First-principles data

| Compound | Space group | System | measured | Functional | Remark | Result |
|---|---|---|---|---|---|---|
| Cu2Ti3TeP6O24 | R3 | +1.5% biaxial strain in the (0001) plane | - | DFT-r2SCAN | - | strain energy per atom 3.495 meV/atom; average in-plane stress (σxx + σyy)/2 (tensile > 0) 2.978 GPa |
| half-Heusler NiZnSb | - | uniaxial strain ∥ [111]: +1.5% | - | PET-MAD-S 1.6 (machine-learned potential) | - | strain energy per atom 1.488 meV/atom; uniaxial stress (tension positive) 1.904 GPa |
| HfZr3CN3 | P3m1, trigonal | +0.75% [1-100]/[0001] shear strain | - | DFT-r2SCAN | - | average nearest-neighbor distance 2.274 angstrom; shortest bond length from Zr to its first coordination sphere 2.276 angstrom; longest Zr–X distance (X = first-shell neighbor) 2.374 angstrom |
| FeInO2Cl2 | - | two-dimensional crystal | - | revPBE | - | net magnetic moment μ 0.82 μB/atom |
| SiO2 | P6222, hexagonal | - | SiO2 (phase not stated): band gap 9.0 eV (indirect) | vdW-DF2 | - | calculated bandgap energy 5.40 eV |
| MgCu4S4Se | R3m | - | - | PET-OMat-S (machine-learned potential) | without LO-TO splitting | highest-frequency Γ mode without LO–TO splitting 367 cm-1 |
| MgY4ScOs2 | R-3m, rhombohedral | - | - | optB88-vdW | - | calculated bandgap energy 0.00 eV |
| CoCu2Ni | Cmmm | - | - | PET-OMat-S (machine-learned potential) | without LO-TO splitting | highest-frequency Γ mode without LO–TO splitting 283 cm-1 |
| InGaSe2 | R3m, rhombohedral | -2.4% equibiaxial strain in (0001), other strain components zero | - | PBE0@PBE | - | calculated Eg (direct) 1.880 eV |
| TaNbMo2C2 | P3m1, trigonal | P3m1 site ordering, fraction of unlike pairs = 20% | - | DFT (LDA) | - | volumetric mass density 10.59 g/cm³; average nearest-neighbor distance 2.125 angstrom; unit cell dimension a 3.061 angstrom; unit cell dimension c 18.93 angstrom |
| AlInAs2 | P3m1 | - | - | PET-OMAD-S (machine-learned potential) | - | atomic volume 23.7 Å³/atom |
| CsCl-type RuSi | Pm-3m, cubic | - | - | revPBE | - | GH 96.00 GPa; Hill Young's modulus EH 253.5 GPa; relative total energy (P213 phase taken as zero) 8.42 meV/atom |
| WC | P63mc, hexagonal | lattice fixed to that of WN | - | DFT-r2SCAN | doubtful | density of states N(E) averaged over approximately EF ± 0.2 eV 0.208 states/eV per atom |
| cubic Laves phase ScAl2 | - | - | - | DFT-PBEsol | - | atomic volume 17.8 Å³/atom |
| Ta3Nb3C2N | P3, trigonal | - | - | SevenNet-l3i5 (machine-learned potential) | - | E_form -0.66 eV atom⁻¹ |
| VNbCN | P3m1 | - | - | DFT-r2SCAN | - | unit cell dimension a 2.939 angstrom; unit cell dimension c 5.272 angstrom; volumetric mass density 7.151 g/cm³; average nearest-neighbor distance 2.117 angstrom; shortest bond length from C to its first coordination sphere 2.077 angstrom; longest C–X distance (X = first-shell neighbor) 2.183 angstrom |